| crystal | space group | functional | result | lab value |
|---|---|---|---|---|
| orthorhombic FeCo intermetallic | Amm2, orthorhombic | r²SCAN | Fe 3d contribution to N(EF) in states per eV per Fe atom 0.41; Co 3d contribution to N(EF) in states per eV per Co atom 0.49 | - |
| rhombohedral Ag2AuInBr6 (silver gold indium bromide) | R3, rhombohedral | r2SCAN+rVV10 shifted to the HSE06 gap | refractive index n (λ → ∞) 2.17; optical permittivity ε_opt 4.73; real part of the complex refractive index at 589 nm 2.30; long-wavelength refractive-index anisotropy 0.127; optical birefringence at 589 nm 0.186; photon energy hν at the 1 per micron onset of direct absorption 2.39 eV | - |
| tetragonal ZrTi2CuN (zirconium titanium copper nitride) | P4/mmm, tetragonal | r²SCAN | interband imaginary permittivity ε″ at 0.5 eV 27; interband imaginary permittivity ε″ at 0.75 eV 28; interband imaginary permittivity ε″ at 1 eV 28; interband imaginary permittivity ε″ at 1.25 eV 29; interband imaginary permittivity ε″ at 1.5 eV 25; interband imaginary permittivity ε″ at 2 eV 20 | - |
| La8CuSi2 | C2/m | r²SCAN | principal EFG component Vzz at the Cu site -2.67 ×10²¹ V/m²; asymmetry parameter η of the Cu EFG tensor 0.94; absolute value of the nuclear quadrupole coupling constant of copper 14.2 MHz; highest-frequency Cu NQR line 8.10 MHz; principal EFG component Vzz at the Si site 1.43 ×10²¹ V/m²; asymmetry parameter η of the Si EFG tensor 0.43 | - |
| NiReF6 | R-3 | r2SCAN+U shifted to the HSE06 gap | photon energy hν at the 1 per micron onset of direct absorption 4.49 eV; computed offset of the absorption onset above the band gap 0.49 eV; photon energy hν at the 10 per micron onset of direct absorption 4.60 eV; coefficient of direct absorption for 589 nm light 0.00 per μm; ideal solar cell efficiency η (thickness L = 0.5 μm, direct absorption) 0.0 % | - |
| monoclinic KAgCdS2 (potassium silver cadmium sulfide) | P2/c, monoclinic | r2SCAN with spin–orbit coupling | valence-band spin splitting 0.00 meV; VB spin-splitting coefficient α 0.00 eV Å; conduction-band spin splitting 0.00 meV; spin-splitting coefficient αCB 0.00 eV Å | - |
| cubic Co16Ni13 intermetallic | I-43m, cubic | r²SCAN | Bader volume averaged over Co sites 10.6 Å³; Bader volume averaged over Ni sites 11.1 Å³ | - |
| orthorhombic K6NbTlAs4 (potassium niobium thallium arsenide) | Pnma, orthorhombic | HSE06 | computed band-gap energy 1.79 eV | - |
| monoclinic Cu2HgSSe3Si | Cm, monoclinic | r²SCAN | modulus of rigidity 26.5 GPa; elastic modulus 70.5 GPa; transverse contraction ratio 0.33; D_calc 5.99 g/cc; bulk modulus (K) 68.9 GPa; A^U 0.87 | - |
| Mg5NiAg | P4/mmm | r²SCAN | ΔHf -0.04 eV/atom | - |
| cubic Ni4PdAu intermetallic | F-43m, cubic | r²SCAN | Ni atomic magnetic moment μ(Ni) 0.65 Bohr magnetons; Pd atomic magnetic moment μ(Pd) 0.10 Bohr magnetons | - |
| hexagonal ordered YTe0.5Se0.5 | P6_3/mmc, hexagonal | r2SCAN+rVV10 | compression modulus 78 GPa | - |
| K3Ag2FeCl9 | C2/m | r2SCAN+U+rVV10 | computed Eg (insulating spin channel) 0.81 eV | - |
| orthorhombic MgZr2Rh3 intermetallic | Cmmm, orthorhombic | r²SCAN | 44 component of the elastic stiffness tensor in Voigt notation 60.2 GPa; 55 component of the elastic stiffness tensor in Voigt notation 63.0 GPa; 66 component of the elastic stiffness tensor in Voigt notation 57.7 GPa | - |
| monoclinic Na3ScAl2Se6 (sodium scandium aluminum selenide) | C2/m, monoclinic | r²SCAN | electron effective mass m* 0.86 mₑ | - |
| rhombohedral Ac2SnI2 (actinium tin iodide) | R-3m, rhombohedral | r2SCAN+rVV10 | DOS-weighted average of E − E_VBM over occupied Sn 5p states -0.69 eV; n(I 5p) per atom summed over filled states 5.2; DOS-weighted average of E − E_VBM over occupied I 5p states -3.48 eV | - |
| Na3VP3O9N | P213 | r2SCAN+U | band gap pressure coefficient 10.9 meV/GPa; computed hydrostatic deformation potential of the gap (dE_g/dlnV) -0.64 eV; computed direct band gap deformation potential ∂Eg,dir/∂ln V -0.66 eV; d(log moment)/d(log volume) 0.00; bulk modulus (K) 58.8 GPa | - |
| rhombohedral BaNiPdZn intermetallic | R3m, rhombohedral | r²SCAN | 11 component of the elastic stiffness tensor in Voigt notation 122 GPa; 12 component of the elastic stiffness tensor in Voigt notation 47.3 GPa; 13 component of the elastic stiffness tensor in Voigt notation 25.0 GPa; 33 component of the elastic stiffness tensor in Voigt notation 93.4 GPa; 44 component of the elastic stiffness tensor in Voigt notation 11.4 GPa; 14 component of the elastic stiffness tensor in Voigt notation 0.7 GPa | - |
| cubic TiPdZn2 intermetallic | F-43m, cubic | r²SCAN | unscreened free-carrier plasma energy ħω_p 3.18 eV; lowest plasmon frequency 13.91 eV; onset of interband transitions 0.55 eV; quasi-static Q_LSPR (−ε1/ε2) at 633 nm 0.08; solar absorptivity of the opaque material 46 %; light transmittance τv of a 10 nm layer 33 % | - |
| orthorhombic Sc2IrCuGa4 intermetallic | Amm2, orthorhombic | r²SCAN | ε′(633 nm) 2.0; imaginary part of the dielectric function at 633 nm 23 | - |
| KTl2YCl6 | P21/c | r²SCAN | r2SCAN band gap without spin-orbit coupling 4.75 eV | - |
| tetragonal Ba2YAg3Bi4 intermetallic | P-4m2, tetragonal | r2SCAN+rVV10 | volume-normalized absorption cross section of a small nanosphere in water (400–700 nm) 14 μm²/μm³; volume-normalized absorption cross section of a small nanosphere in water (700–1350 nm) 9.8 μm²/μm³ | - |
| cubic Cr3RhN (chromium rhodium nitride) | Pm-3m, cubic | r²SCAN | modulus of rigidity 100 GPa; elastic modulus 249 GPa; transverse contraction ratio 0.24; D_calc 7.48 g/cc; bulk modulus (K) 161 GPa; A^U 0.12 | - |
| monoclinic Mg5Ir4Sn intermetallic | C2/m, monoclinic | r²SCAN | average QTAIM charge of Mg 1.59 e; average QTAIM charge of Ir -2.08 e; average QTAIM charge of Sn 0.36 e | - |
| Sr4InGa3 | Pmm2 | r²SCAN | n(Ga 4p) per atom summed over filled states 2.8; band center ε_4p − EF of occupied Ga states -1.40 eV | - |
| orthorhombic Ag6NO11Tl | Fmm2, orthorhombic | r²SCAN | DOS(EF) (with SOC) 0.41 per eV per atom | - |
| tetragonal La2Ni3IrSn4 intermetallic | P-4m2, tetragonal | r²SCAN | volume magnetization μ0M 0.044 T; spin polarization P at the Fermi energy 10 % | - |
| In | I4/mmm | r²SCAN | 11 component of the elastic stiffness tensor in Voigt notation 50.9 GPa; 12 component of the elastic stiffness tensor in Voigt notation 32.7 GPa; 13 component of the elastic stiffness tensor in Voigt notation 42.8 GPa; 33 component of the elastic stiffness tensor in Voigt notation 41.8 GPa; 44 component of the elastic stiffness tensor in Voigt notation 3.7 GPa; 66 component of the elastic stiffness tensor in Voigt notation 5.9 GPa | C11 = 45.35 GPa (bct, single crystal, 300 K), C12 = 40.1 GPa (body-centered tetragonal, single crystal, 298 K, adiabatic), C13 = 40.5 GPa (single crystal, 293 K), C33 = 45.1 GPa (tetragonal, single crystal), C44 = 6.55 GPa (single crystal, 293 K), C66 = 12.2 GPa (tetragonal, single crystal, 300 K, adiabatic) |
| orthorhombic LaCuS2 (lanthanum copper sulfide) | Pnma, orthorhombic | r2SCAN shifted to the HSE06 gap | refractive index n (λ → ∞) 2.55; optical permittivity ε_opt 6.48; real part of the complex refractive index at 589 nm 2.77; long-wavelength refractive-index anisotropy 0.094; optical birefringence at 589 nm 0.151; photon energy hν at the 1 per micron onset of direct absorption 2.81 eV | - |
| triclinic ordered Ge0.0625Si0.9375 | P1, triclinic | r²SCAN | 11 component of the elastic stiffness tensor in Voigt notation 176 GPa; 12 component of the elastic stiffness tensor in Voigt notation 54.1 GPa; 13 component of the elastic stiffness tensor in Voigt notation 56.5 GPa; 22 component of the elastic stiffness tensor in Voigt notation 196 GPa; 23 component of the elastic stiffness tensor in Voigt notation 36.0 GPa; 33 component of the elastic stiffness tensor in Voigt notation 194 GPa | - |
| orthorhombic CaPd2Ge (calcium palladium germanide) | Cmcm, orthorhombic | r²SCAN | compression modulus 74 GPa | - |
| TiCl3 | P31 | r2SCAN+U+rVV10 | VB1–VB2 splitting in the spin channel of the VBM 0.00 eV; magnitude of the VBM offset between spin channels 0.00 eV | - |